Calculated properties

At the PBEsol ΔSCF on r²SCAN+rVV10 geometries level, an F atom (bonded to C, and to Hf of the surface) of intact adsorbed CF2 on OH-terminated amorphous HfO2 (6.7 OH nm⁻²) (coverage 0.84 per nm²) (remark: not checked against measurements; one small patch, and a learned potential made the glass; partly dissociated, with a bond stretched by over 18%; at best metastable, as a reacted form is lower; a bond of the surface opens) shows a core-level F 1s binding-energy shift (relative to F bonded to C in gaseous CF2) of -5.78 eV.
According to r²SCAN ΔSCF on r²SCAN+rVV10 geometries, an F atom (bonded to C; one of 3 alike) of intact adsorbed CF3COOH on clean (-111)-oriented monoclinic ZrO2 surface (coverage 0.75 per nm²) (remark: not checked against measurements; at best metastable, as a reacted form is lower; a bond of the surface opens) has a core-level F 1s binding-energy shift (relative to F bonded to C in gaseous CF3COOH) of -1.81 eV, an initial-state part of the F 1s shift (relative to F bonded to C in gaseous CF3COOH) of -0.69 eV and a final-state (screening) part of the F 1s shift (relative to F bonded to C in gaseous CF3COOH) of -1.12 eV.
According to r²SCAN ΔSCF on r²SCAN+rVV10 geometries, an F atom (bonded to C; F-C 1.38 Å; one of 2 alike) of intact adsorbed hexafluorobutadiene on bare α-Al2O3(0001) (coverage 0.73 per nm²) (remark: not checked against measurements) has a core-level F 1s binding-energy shift (relative to F bonded to C in gaseous C4F6, F-C 1.31 Å) of -3.69 eV, an initial-state part of the F 1s shift (relative to F bonded to C in gaseous C4F6, F-C 1.31 Å) of -2.69 eV and a final-state (screening) part of the F 1s shift (relative to F bonded to C in gaseous C4F6, F-C 1.31 Å) of -1.00 eV.
At the r²SCAN ΔSCF on r²SCAN+rVV10 geometries level, an F atom (in ClF; bonded to Cl; accepting an H bond from O) of reacted ClF3 (split into ClF2O (with O from the slab, on In) and F (on In)) on OH-terminated amorphous InGaZnO4 (6.9 OH nm⁻²) (coverage 0.86 per nm²) (remark: not checked against measurements; one small patch, and a learned potential made the glass; the surface is metastable, as it has a lower form; other products may be lower; less sure, as electrons probably drifted into a level that the hole pulls down) shows a core-level F 1s binding-energy shift (relative to F bonded to Cl in gaseous ClF3, a mean over 3 such atoms) of -3.87 eV and a final-state (screening) part of the F 1s shift (relative to F bonded to Cl in gaseous ClF3, a mean over 3 such atoms) of -2.04 eV.
According to HSE06 ΔSCF on r²SCAN+rVV10 geometries, an F atom (bonded to S; one of 5 alike) of intact adsorbed SF6 on pristine β-Si3N4(0001) (coverage 0.67 per nm²) (remark: not checked against measurements; the surface is metastable, as it has a lower form; at best metastable, as a reacted form is lower; less sure, as electrons probably drifted into a level that the hole pulls down) has a core-level F 1s binding-energy shift (relative to F bonded to S in gaseous SF6) of -0.33 eV.
According to r²SCAN ΔSCF on r²SCAN+rVV10 geometries, an F atom (in F5Ta; bonded to Ta; F-Ta 1.83 Å) of reacted TaF5 (turned into ClF5Ta (with Cl from the slab, on Si)) on dimerized Si(100) (2×1) with a monolayer of Cl, one on each dimer atom (coverage 0.85 per nm²) (remark: not checked against measurements; other products may be lower) has a core-level F 1s binding-energy shift (relative to F bonded to Ta in gaseous TaF5, a mean over 5 such atoms) of -1.21 eV, an initial-state part of the F 1s shift (relative to F bonded to Ta in gaseous TaF5, a mean over 5 such atoms) of 0.22 eV and a final-state (screening) part of the F 1s shift (relative to F bonded to Ta in gaseous TaF5, a mean over 5 such atoms) of -1.43 eV.
According to HSE06 ΔSCF on r²SCAN+rVV10 geometries, an F atom (in ClF; bonded to Cl) of reacted ClF3 (split into ClF2 (on O and Zn) and F (on Zn)) on wurtzite ZnO(10-10) face after fluorination to 11.9 F atoms per nm² (coverage 0.75 per nm²) (remark: not checked against measurements; the surface is metastable, as it has a lower form; other products may be lower; less sure, as electrons probably drifted into a level that the hole pulls down) has a core-level F 1s binding-energy shift (relative to F bonded to Cl in gaseous ClF3, a mean over 3 such atoms) of -0.01 eV.
At the r²SCAN ΔSCF on r²SCAN+rVV10 geometries level, an F atom (bonded to Ti of the surface) of intact adsorbed ClF3 on hydroxylated anatase TiO2(001) at a terminal OH coverage of 4.7 nm⁻² (coverage 0.78 per nm²) (remark: not checked against measurements; the real surface's full reconstruction is left out; partly dissociated, with a bond stretched by over 18%) shows a core-level F 1s binding-energy shift (relative to F bonded to Cl in gaseous ClF3, a mean over 3 such atoms) of -3.37 eV, an initial-state part of the F 1s shift (relative to F bonded to Cl in gaseous ClF3, a mean over 3 such atoms) of -1.16 eV and a final-state (screening) part of the F 1s shift (relative to F bonded to Cl in gaseous ClF3, a mean over 3 such atoms) of -2.21 eV.